| Compound | Case | Method | Remark | Mean adsorption energy per H atom (H taken from gaseous ½ H2, negative if exothermic) [eV] |
|---|---|---|---|---|
| layer of atomic H on the N-terminated ε-TaN(10-11) surface | 9.5 H/nm² | BEEF-vdW on rescaled rev-vdW-DF2 geometries | the same calculation in rev-vdW-DF2 missed its lab check on pure metals | -0.57 |
| layer of atomic H on the ferromagnetic Ni(111) surface | 14.7 H/nm² | RPBE on rescaled rev-vdW-DF2 geometries | the same calculation in rev-vdW-DF2 missed its lab check on pure metals | -0.39 |